r2SCAN with HSE06 band edges gives interstitial H (H(i)) in CaCuSF in P4/nmm, No. 129 a ZPL position for hole capture by a center of charge -1 of 1.57 eV, a Franck-Condon shift dFC for capture of a hole by a center of charge -1 of 0.46 eV, a mean energy of the phonons coupled to hole capture by a centre of charge -1 of 86 meV, a lower bound on the HR factor for hole capture at charge -1 of 5.3, a classical hole capture barrier (q = -1) of 0.67 eV and a PL peak position for radiative hole capture by the -1 charge state of 1.11 eV. r2SCAN with HSE06 band edges gives a N-on-Al antisite defect (N(Al)) in w-AlN (remark: further charges may be stable) a ZPL energy for electron capture by the 0 charge state of 2.82 eV, a relaxation energy E_rel (electron capture, initial charge 0) of 2.40 eV, a mean phonon energy Eph for capture of an electron by the 0 charge state of 45 meV, a lower-bound estimate of the Huang–Rhys parameter S for electron trapping in charge state 0 of 53.3 and a classical electron capture barrier for charge state 0 of 0.02 eV. r2SCAN+rVV10 with HSE06 band edges gives a S-on-Mo antisite defect (S(Mo)) in MoSeS in P-3m1, No. 164 (remark: further charges may be stable) a ZPL position for hole capture by a center of charge -1 of 0.70 eV, a Franck-Condon shift dFC for capture of a hole by a center of charge -1 of 0.04 eV, a PL peak position for radiative hole capture by the -1 charge state of 0.66 eV and an emission linewidth at 300 K for hole capture by the -1 charge state of 0.11 eV. r2SCAN with HSE06 band edges predicts that a Sb-on-Sn substitution (Sb(Sn)) in BeZnSn2As4 in I-4, No. 82 (site 2d at 0 0.5 0.75) has a ZPL position for hole capture by a center of charge 0 of 0.89 eV, a Franck-Condon shift dFC for capture of a hole by a center of charge 0 of 0.15 eV, a mean energy of the phonons coupled to hole capture by a centre of charge 0 of 25 meV, a lower bound on the HR factor for hole capture at charge 0 of 5.9, a classical hole capture barrier (q = 0) of 0.93 eV and a PL peak position for radiative hole capture by the 0 charge state of 0.74 eV.